First-principles data

MoAl12 in Im-3, cubic, Ti_Al, x_Ti = 4.17% by r²SCAN => near-Fermi-level density of states (DOS, window half-width ≈ 0.4 eV) 0.373 states/eV per atom
TiMoSiC3 in P3m1, trigonal, neutral C_Si (site 1 of 2), 48-atom host supercell by GGA-PBEsol => near-Fermi-level density of states (DOS, window half-width ≈ 0.4 eV) 0.242 states/eV per atom
TiSi in Cmmm, neutral Si vacancy, 32-atom cell by vdW-DF-cx => near-Fermi-level density of states (DOS, window half-width ≈ 0.4 eV) 0.674 states/eV per atom
HfCo6As4 in P-6m2, hexagonal, Bi_As (9-fold site), substitution level 1/12 by MVS => near-Fermi-level density of states (DOS, window half-width ≈ 0.4 eV) 0.655 states/eV per atom, near-E_F spin polarization -22.67 %, total magnetization of the cell 7.947 μB, maximum spin magnetic moment on a single atom 0.759 μB